Simulation summary

Calculations on Al₂Si₂O₇ (space group P2₁/c, #14) with MACE-MPA-0 (machine-learned potential) yield a mean atomic volume of 10.8 Å³ per atom.
Calculations on PuRu₂Si₂ (space group Fmmm, #69) with r2SCAN (remark: not the ground state) yield a density of states N(E) averaged over approximately EF ± 0.4 eV of 0.699 states/eV per atom and a highest spin magnetic moment among all atomic sites of 4.938 μ_B.
Calculations on Pt2Ni3In4 (space group P3m1) with r2SCAN yield a theoretical E_gap of 0.00 eV.
With PBEsol, we obtain for Ag2Cd3Sn (space group C2/m) a heat of formation of 0.01 eV atom⁻¹.